compound & symmetry & case & theory & result \\
\hline
corundum-type Ta2Mg4O9 & - & -0.75% biaxial strain in the (0001) plane & HSE06 hybrid DFT & theoretical energy band gap 6.05 eV \\
GaFeMn6O2 & Fm-3m & on the lattice of Mn6FeGaN2 & vdW-DF-cx & DOS near EF (about ±0.2 eV) 1.216 states/eV per atom; largest local spin magnetic moment μ_spin 0.001 Bohr magnetons \\